Simulation summary

r²SCAN predicts that holmium gallium oxide (Ho3GaO6) (#36) has an electron density-of-states effective mass of 0.44 mₑ, an effective conduction band density of states (300 K) of 7.4e+18 cm⁻³, a gap to the next-higher conduction band of 1.05 eV, an effective mass of a hole (m*h) of 2.1 mₑ, a density-of-states mass md* for holes of 4.1 mₑ and a valence-band effective DOS at 300 K of 2.1e+20 cm⁻³.